Simulation summary

Cl at the asymmetric 52.2° grain boundary (3 -4 0)/(2 -11 10) (Σ75) in CsCl-type NiAl, lowest arrangement found, 3.25 solute atoms per nm² / PBEsol (remark: not checked against measurements; the solute changed the boundary's structure; a lower structure may exist) / mean segregation energy E_seg per solute atom referenced to the lowest-energy site in bulk NiAl (negative = favorable) -5.17 eV